Simulation summary

At the r²SCAN, of the electrons alone, at long wavelengths level, K2ZnTe2 in Ibam shows a refractive index anisotropy (Δn) of 0.220 and a refractive index (RI) of 2.131. At the r2SCAN level, a (101) slab of Ca3Al2O6 in I4/mmm shows a surface energy γ of 1.06 J/m^2. According to r2SCAN, TaAl in P4/mmm has a theoretical density of 10.43 g/cm3, an energy relative to the most stable decomposition products of 51 meV per atom, a cohesion energy of 6.05 eV atom⁻¹ and a N(EF) of 0.37 per eV per atom. At the r2SCAN level, AgZrF6 in P-1 shows a net magnetization of 0.00 μB per atom.